Computed values

| crystal | space group | method | ħω_max [meV] |
|---|---|---|---|
| ScCoC2 | P4/nmm | DFT (r2SCAN) | 150 |